DFT results

Crystal  Symmetry  Method  Debye temperature from elastic wave velocities [K]
CaMgCu  #14  GGA-PBEsol  286.6
CuSnBiTe3  #11  GGA-PBEsol  151.2
Pb4Sn4Se2TeS5  #71  GGA-PBEsol  234.4
LaGaAl2O6  #2  GGA-PBEsol  525.8